Computed values

Ni7PtGeSi3 (Pm) by PET-OMat-S (machine-learned potential) (remark: doubtful: the cell and its end members may not have kept one structure) -> enthalpy of mixing ΔH_mix from the Pm end members Ni₈GeSi₃ and Pt₈GeSi₃ 6.962 meV atom⁻¹